Computed values

- Zn4OTe3 (P-43m, no. 215): r²SCAN+SOC calculated band gap E_g 0.00 eV
- Y2H2SeS3 (Pm), +1.5% uniaxial strain along [010], other dimensions held: DD-r²SCANH calculated band gap E_g 3.70 eV
- ZnPt2In (Pmm2, no. 25), on the lattice of MgPt2In: BEEF-vdW D(E) averaged from about 0.2 eV below to about 0.2 eV above E_F 0.322 states/eV per atom, average Fermi velocity 9.488 10⁵ m/s
- GaB2P3 (P3m1, no. 156), +1.6% biaxial strain in the (0001) plane: DFT-PBEsol (remark: without LO-TO splitting) highest-frequency Γ mode without LO–TO splitting 754 cm-1
- TaWV2C4 (P3m1): DFT-r2SCAN volume per atom 10.1 A^3/atom
- CdSe (R3m, no. 160), -1% uniaxial strain along [1-100]: DFT-HSE06 lowest zone-center optical phonon frequency (negative if imaginary) 25.52 cm-1
- Cs2ThCl4IBr (Cm, no. 8): DFT-HSE06 volume per atom 40.0 A^3/atom
- Lu4O (Pm-3m, no. 221): DFT-PBEsol D(E) averaged from about 0.2 eV below to about 0.2 eV above E_F 1.117 states/eV per atom
- BSF (P3m1, no. 156), on the lattice of BSeF: SOGGA calculated band gap E_g 3.66 eV
- PtSe2 (R-3m, no. 166), at 1 GPa: r²SCAN+D3(BJ) calculated band gap E_g 0.26 eV [experiment: PtSe2 (1T, P-3m1): band gap 0.62 eV (film, bilayer, scanning tunneling spectroscopy)]
- Cl3F (Cmc2_1, no. 36): DSH calculated smallest valence-to-conduction band gap at the same k-point 7.255 eV
- Fr2AsOCl3F2 (Cm, no. 8): DD-RSH-CAM calculated band gap E_g 6.26 eV
- TiAuIn2 (P4/mmm, no. 123): rev-vdW-DF2 lowest zone-center optical phonon frequency (negative if imaginary) 44.50 cm-1
- TiNbSi4 (P-1, no. 2): MACE-MPA-0 (machine-learned potential) B_0 163 GPa
- InGa6As5Sb2 (Imm2, no. 44): PET-OMat-S (machine-learned potential) Debye temperature derived from elastic moduli 271.1 K
- ZnSiN2 (R3m), +6.75% shear strain between [1-100] and [0001]: MS1 calculated band gap E_g 0.96 eV